Calculated properties

We ran the study of a defect (r2SCAN+rVV10, against HSE06's band edges) on an interstitial Cu atom in cubic GaIn₇P₈ (space group F4̄3m) and found that its E_f(defect) at EF = (EV + EC)/2 for the most favorable chemical potentials is 1.00 eV and its interstitial formation energy at mid-gap (elemental reference) is 1.00 eV.

When antiperovskite ZnMn₃N is calculated with DFT-r2SCAN (remark: the magnetic order is undecided), the largest atom-resolved magnetic moment is 3.10 μ_B, the magnetisation μ0M is 1.94 T, the abs(P(EF)) is 56 % and the energy by which FM order is favored over the best competing order is -1 meV per magnetic atom. When ZnMn3N (Pm-3m) is measured, the ordered moment is 0.617 μB (cubic, for Mn, 4.2 K, Mn I site).

We ran r2SCAN+U on triclinic MoSr₂O₅ (space group P1) and found that its calculated direct gap Eg^dir is 2.35 eV.

We ran r2SCAN (on a learned potential's structures, which DFT didn't relax again where its forces were small, with any size correction from that potential's own relaxations) on monoclinic GeSi₂O₆ (space group C2) (ion: Cu, by: interstitial, directions: 1) and found that its interstitial Cu migration barrier along the lowest-energy path is 0.133 eV.

When interstitial H in Ag2CdSiS4 (space group Pmn21) is calculated with the study of a defect (r2SCAN, against HSE06's band edges), the E_f(defect) at EF = (EV + EC)/2 for the most favorable chemical potentials is 1.48 eV.

When SrCaGe (space group Pnma) is calculated with the study of doping limits (r2SCAN, against HSE06's band edges), the n-type doping limit below the CBM is -0.63 eV and the Fermi-level limit for hole doping, measured upward from the top of the valence band is -0.44 eV.

We ran DFT-r2SCAN on the (001) surface of CaHfIr (space group P4/nmm) (remark: on (001), O next to Ca, H to Ir) and found that its r2SCAN final-state (FS) energy of H₂O split into neighbouring adsorbates is -2.35 eV.

When ZnGeAsP (space group Cc) is calculated with a search for surface states (r2SCAN+rVV10) (remark: may differ on a face or cut of like energy), the calculated energy depth to which empty surface states extend into the bandgap is 0.71 eV, the calculated intrusion of filled surface bands into the bulk gap is 0.00 eV and the calculated total in-gap energy width of surface states is 0.71 eV.

When YLF (YLiF₄) is calculated with DFT-HSE06, the calculated electronic band gap is 10.29 eV. In experiments on YLiF4 (I41/a), the band gap is 10.5 eV.

We ran r2SCAN+U on the monoclinic V₃Pb₂O₉(010) surface (space group Cc) and found that its ΔE_ads(H₂O) at a metal/metalloid cation site is -0.93 eV.

When the (110) surface of Hf2ZrP (space group P42/n) (slab: large) is calculated with RPBE, the DFT-RPBE adsorption energy E_ads of H is -0.907 eV.

When Na2HfTe3 (space group C2/m) is calculated with r2SCAN+rVV10, the density is 5.76 g/cm3, the ΔE vs. competing phases is -50 meV atom⁻¹ and the energy of cohesion is 3.84 eV/atom.

When orthorhombic Bi₂Ca₃O (space group Pbam) is calculated with DFT-r2SCAN, the E_f is -1.59 eV/atom.

When the NaCl-type ScO(111) surface is calculated with DFT-r2SCAN, the surface energy σ is 1.14 J m⁻².

When rhombohedral Zn₃NiZrMg (space group R3m) is calculated with DFT-r2SCAN, the incompressibility is 112 GPa.

When P4N3Cl11 (space group R3) is calculated with r2SCAN+rVV10, the density is 2.01 g/cm3, the ΔE vs. competing phases is 18 meV atom⁻¹ and the energy of cohesion is 3.15 eV/atom.